First-principles data

DFT-LDA run on Rh-Pd-Zn-Ga compound RhPdZnGa [Cmm2] finished: near-Fermi-level density of states (DOS, window half-width ≈ 0.4 eV) = 0.355 states/eV per atom
PET-MAD-S 1.6 (machine-learned potential) run on titanium zinc germanide TiZn2Ge [P4/mmm] finished: lowest zone-center optical phonon frequency (negative if imaginary) = 135.4 1/cm
r²SCAN run on As2In5N2P [R3m], +2.4% equibiaxial strain in (0001) (remark: without LO-TO splitting) finished: highest Γ-point phonon frequency = 525 1/cm
vdW-DF-cx run on copper zirconium phosphide CuZrP2 [P4/nmm] (remark: doubtful: the average over energy may be far from the value at the Fermi level itself, and can even change the other way) finished: near-Fermi-level density of states (DOS, window half-width ≈ 0.2 eV) = 0.333 states/eV per atom